CoPtNi2Si4 (space group Pm, #6) ((001) plane strained biaxially by +2.4%, remaining dimensions unchanged) was studied in DFT-LDA, where its density of states within about 0.2 eV of the Fermi energy equals 0.287 states/eV per atom, its E(ε) − E(0) equals 19.61 meV/atom and its avg. in-plane stress (+ = tension) equals 10.07 GPa.